First-principles data

crystal; space group; system; method; result
Al2Ni; Immm; (001) in-plane biaxial strain of -1.6%; DFT (PBEsol); "density of states N(E) averaged over approximately EF ± 0.2 eV 0.283 states/eV per atom; mean magnitude of the group velocity on the Fermi surface 7.466 10⁵ m/s; strain energy 2.692 meV atom⁻¹; direction-averaged in-plane stress σip (positive for tension) -1.919 GPa"
FeB-type YNi; Pnma; +0.8% biaxial strain in the (001) plane; DFT (PBE); density of states N(E) averaged over approximately EF ± 0.2 eV 0.750 states/eV per atom
VHfN2; P-6m2; constrained to the HfNbN2 lattice; DFT (PBEsol); "density of states N(E) averaged over approximately EF ± 0.2 eV 0.470 states/eV per atom; mean magnitude of the group velocity on the Fermi surface 3.029 10⁵ m/s"
TaHfC2; R-3m; -; LAK; "density of states N(E) averaged over approximately EF ± 0.2 eV 0.249 states/eV per atom; mean magnitude of the group velocity on the Fermi surface 8.391 10⁵ m/s"
Ga3NPAs; P3m1; (11-20) in-plane biaxial strain of +3.6%; revTPSS; density of states N(E) averaged over approximately EF ± 0.2 eV 0.086 states/eV per atom
BiPb; P4/mmm; (110) in-plane biaxial strain of -1%; PW91; "density of states N(E) averaged over approximately EF ± 0.2 eV 0.518 states/eV per atom; mean magnitude of the group velocity on the Fermi surface 11.14 10⁵ m/s"
MoReO6; P4/mmm; ε_[100] = +2%, uniaxial; DFT (PBEsol); "density of states N(E) averaged over approximately EF ± 0.2 eV 0.160 states/eV per atom; applied uniaxial stress (σ > 0 for tension) 11.17 GPa"
ScB3N4; Imm2; -; rev-vdW-DF2; density of states N(E) averaged over approximately EF ± 0.2 eV 0.182 states/eV per atom
rock-salt TiC; Fm-3m; -; DFT (PBEsol); density of states N(E) averaged over approximately EF ± 0.2 eV 0.150 states/eV per atom
Cu3Zn; Pmmm; -; DFT (r2SCAN); "density of states N(E) averaged over approximately EF ± 0.2 eV 0.291 states/eV per atom; mean magnitude of the group velocity on the Fermi surface 9.788 10⁵ m/s"
Mo; P6/mmm; -; DFT (PBE); "density of states N(E) averaged over approximately EF ± 0.2 eV 1.357 states/eV per atom; mean magnitude of the group velocity on the Fermi surface 4.014 10⁵ m/s"
NbSSe; -; 2D sheet; rSCAN; density of states N(E) averaged over approximately EF ± 0.2 eV 0.917 states/eV per atom
BiSnCuAu; P3m1; biaxially strained by +2% in the (11-20) plane, cell otherwise fixed; DFT (PBE); "density of states N(E) averaged over approximately EF ± 0.2 eV 0.456 states/eV per atom; mean magnitude of the group velocity on the Fermi surface 7.842 10⁵ m/s; strain energy 8.738 meV atom⁻¹; direction-averaged in-plane stress σip (positive for tension) 2.872 GPa"
CuPt-ordered Ga2AsSb; -; (0001) in-plane biaxial strain of -0.75%; DFT-LDA; "density of states N(E) averaged over approximately EF ± 0.2 eV 0.021 states/eV per atom; strain energy 1.234 meV atom⁻¹; direction-averaged in-plane stress σip (positive for tension) -1.088 GPa"
Sn2Co2RuMn; P-3m1; constrained to the MnRuCo2Ge2 lattice; DFT (PBEsol); "density of states N(E) averaged over approximately EF ± 0.2 eV 0.356 states/eV per atom; spin polarization around the Fermi energy 74.18 %; largest single-site spin moment (m_max) 3.066 Bohr magnetons"
HfPd5; F-43m; at 2.5 GPa; DFT (PBE); density of states N(E) averaged over approximately EF ± 0.2 eV 0.695 states/eV per atom
VNbTi2Si4; Pmmm; (001) in-plane biaxial strain of +1.5%; DFT (PBE); "density of states N(E) averaged over approximately EF ± 0.2 eV 0.596 states/eV per atom; strain energy 3.297 meV atom⁻¹; direction-averaged in-plane stress σip (positive for tension) 2.354 GPa"
TiTaMo4; P2/m; +0.75% biaxial strain in the (001) plane; DFT (PBE); "density of states N(E) averaged over approximately EF ± 0.2 eV 0.802 states/eV per atom; strain energy 1.616 meV atom⁻¹; direction-averaged in-plane stress σip (positive for tension) 2.327 GPa"
PtCo5Ti4; P4/mmm; biaxially strained by +3% in the (001) plane, cell otherwise fixed; DFT (PBE); "density of states N(E) averaged over approximately EF ± 0.2 eV 1.010 states/eV per atom; direction-averaged in-plane stress σip (positive for tension) 10.85 GPa"
TiKSSe; Pmm2; -; DFT-LDA; "density of states N(E) averaged over approximately EF ± 0.2 eV 0.787 states/eV per atom; mean magnitude of the group velocity on the Fermi surface 1.356 10⁵ m/s; spin polarization around the Fermi energy 56.24 %; largest single-site spin moment (m_max) 0.713 Bohr magnetons"
Sn4Pt; Ccce; -; DFT-LDA; density of states N(E) averaged over approximately EF ± 0.2 eV 0.328 states/eV per atom
RhRu; P2/m; -; DFT (PBE); density of states N(E) averaged over approximately EF ± 0.2 eV 1.131 states/eV per atom
Mo2GaC MAX phase; P63/mmc; -1.2% biaxial strain in the (0001) plane; DFT-LDA; density of states N(E) averaged over approximately EF ± 0.2 eV 0.569 states/eV per atom
VInP2Br2; P-6m2; (0001) in-plane biaxial strain of +1%; SCAN; density of states N(E) averaged over approximately EF ± 0.2 eV 0.545 states/eV per atom
MnNbB2; Amm2; -; DFT (PBE); "density of states N(E) averaged over approximately EF ± 0.2 eV 0.499 states/eV per atom; mean magnitude of the group velocity on the Fermi surface 3.092 10⁵ m/s; spin polarization around the Fermi energy 37.57 %; largest single-site spin moment (m_max) 2.143 Bohr magnetons"
Mg6As3Bi; R-3m; +1.5% biaxial strain in the (0001) plane, other dimensions held; DFT (PBEsol); "density of states N(E) averaged over approximately EF ± 0.2 eV 0.173 states/eV per atom; strain energy 4.024 meV atom⁻¹; direction-averaged in-plane stress σip (positive for tension) 1.658 GPa"
AlCu3; P4/mmm; -; DFT (r2SCAN); "density of states N(E) averaged over approximately EF ± 0.2 eV 0.291 states/eV per atom; mean magnitude of the group velocity on the Fermi surface 10.54 10⁵ m/s"
Pt3HfSi4; Pm; -; r2SCAN+rVV10; density of states N(E) averaged over approximately EF ± 0.2 eV 0.437 states/eV per atom
In; Pm-3m; -; DFT (r2SCAN); density of states N(E) averaged over approximately EF ± 0.2 eV 0.520 states/eV per atom
NbVO4; Cmmm; constrained to the TaNbO4 lattice; DFT (PBE); "density of states N(E) averaged over approximately EF ± 0.2 eV 0.494 states/eV per atom; spin polarization around the Fermi energy 77.87 %; largest single-site spin moment (m_max) 1.559 Bohr magnetons"
Te; Pm-3m; -; PBE+D3(BJ); "density of states N(E) averaged over approximately EF ± 0.2 eV 0.527 states/eV per atom; mean magnitude of the group velocity on the Fermi surface 16.20 10⁵ m/s"
NbZrSi2; Pmmm; -; SCAN; "density of states N(E) averaged over approximately EF ± 0.2 eV 0.516 states/eV per atom; mean magnitude of the group velocity on the Fermi surface 5.639 10⁵ m/s"